1. V-Ga compound VGa₄ [Im3̄m, cubic]: PBEsol+DMFT largest paramagnetic-state d-shell local moment at long times 0.518 μ_B, largest instantaneous d-shell moment m_inst 1.856 μ_B, quasiparticle mass enhancement 1.371
2. Nb₆Ni₇ mu phase, (101̄1) facet, 12.4 Å film: DFT-PBEsol E_surf 2.83 J m-2
3. ordered Sn₀.₅Ge₀.₅O₂ [Pmmm, orthorhombic]: HISS computed lowest direct bandgap 3.986 eV
4. Zr3Sn [Pmmn]: vdW-DF-cx DOS within ~0.4 eV of EF 0.947 states/eV per atom
5. Li2MnF5 [C2/c], neutral F vacancy (next to 3 Li and 1 Mn), 32-atom cell: DFT-HSE06 computed energy separation between the highest filled and lowest empty states 2.282 eV, M_tot per cell 1 μ_B, largest on-site spin moment 4.273 μ_B
6. Sc-Co-Zn compound Sc₂Co₂Zn [Immm, orthorhombic], (100) facet, 7.9 Å film: vdW-DF2 DOS within ~0.2 eV of EF 0.821 states/eV per atom
7. PuBr₃ (plutonium tribromide) [Cmcm, orthorhombic], two-dimensional crystal, 2 layers: rVV10+SOC (remark: doubtful) computed bandgap energy 0.00 eV
8. SrTe3 [P-421m]: DFT-PBEsol onset of the high-absorption region (α ≥ 10/μm) 1.088 eV, R(589 nm) 58.80 %, index of refraction at 589 nm 4.870, imaginary refractive index (589 nm) 3.582, index of refraction at 193 nm 1.320, imaginary refractive index (193 nm) 1.943
9. Rb₂TeAt₆ [I4/m, tetragonal], (101) facet, 20.2 Å film: DFT-HSE06 E_surf 0.04 J m-2
10. Cs4HBr3 [Cmmm], Te substituting for Br (site 1 of 2), 16.7% Te: DFT-HSE06 average nearest-neighbor distance at the 6-coordinate dopant site 3.853 Å, relative change in mean atomic volume 2.171 %
11. BaAuIn2Ge [I4mm]: DFT-r2SCAN unit-cell parameter a 4.714 Å, lattice parameter c 11.69 Å
12. NbCoCuIn [F-43m]: DFT-PBEsol frequency of the lowest Γ-point optical mode (negative values denote imaginary frequencies) 141.9 cm-1
13. CaPo (calcium polonide) [Fm3̄m, cubic]: DFT-r2SCAN VRH shear modulus G 22.97 GPa, Hill-averaged Young's modulus 56.69 GPa, c11 79.88 GPa, c12 13.36 GPa, c44 17.86 GPa, Poisson's ratio (Hill) 0.234
14. Mn (manganese) [Pm3̄n, cubic], (111) facet, 4.1 Å film: MEAM (force field) E_surf 1.55 J m-2
15. InCoF₆ (indium cobalt fluoride) [R3̄, rhombohedral]: OFR2 (remark: doubtful: the cells may differ in a second way, such as a distortion that only some of them made, so their differences needn't come from the stated change) DOS within ~0.4 eV of EF 0.379 states/eV per atom
16. Ag₂SiTe₃ [Imm2, orthorhombic]: DFT-PBEsol average volume per atom 29.5 A^3/atom
17. orthorhombic SiAs2 [Pbam], sheet, 1 layer: HSE06+D3 average nearest-neighbor distance 2.375 Å, out-of-plane distance between the outermost atoms 5.942 Å, unit-cell parameter a 3.629 Å, unit cell dimension b 10.40 Å
18. ordered Hf₀.₅Ti₀.₅C [R3m, rhombohedral]: DFT-PBEsol DOS within ~0.4 eV of EF 0.162 states/eV per atom
19. BeSe₈ (beryllium selenide) [P1, triclinic], far pair: rev-vdW-DF2 unit cell dimension b 6.692 Å, lattice parameter c 9.903 Å, shortest Be···Be pair distance d_min 3.638 Å
20. ordered HgSe₀.₅Te₀.₅ [P4̄m2, tetragonal]: PET-MAD-S 1.6+D3(BJ) (machine-learned potential) average volume per atom 32.0 A^3/atom
21. Na₂Ti₆O₁₃ (sodium hexatitanate) [C2/m, monoclinic], neutral oxygen vacancy (site 2 of 7), 42-atom cell, from the pure elements: r2SCAN+D3(BJ)-ATM ΔEf 5.99 eV
22. ordered Ga₀.₇₅Al₀.₂₅P [P3m1, trigonal], neutral gallium vacancy (site 6 of 6), 48-atom cell: vdW-DF2 computed energy separation between the highest filled and lowest empty states 0.000 eV
23. Sr-Ag-Bi compound Sr₂AgBi [Fm3̄m, cubic], (110) facet, 11.2 Å film: r2SCAN+D4 electron affinity χ 2.79 eV
24. Pt₂S₂SeTe [P3m1, trigonal], arsenic at the tellurium position (site 2 of 2), 1 in 6: rVV10 DOS within ~0.4 eV of EF 0.254 states/eV per atom